Calculated properties

When the Cu solute atom at the (111) surface of cobalt [No. 225] (Cu adsorbed against a close-packed step (type B, triangular microfacet), adatom spacing 7.3 Å along the step, unreconstructed vicinal (332) with 11.3 Å terraces) is calculated with DFT-PBEsol, the magnetic moment of Cu is 0.1 μB.
When an added Cu atom in HfB2 [P6/mmm] (having taken the site of one B, which it pushed off) is calculated with DFT-r2SCAN, the magnetic moment of Cu is 0 μB, the relaxation volume is 21.5 Å³ and the shortest Cu-B distance is 1.98 Å.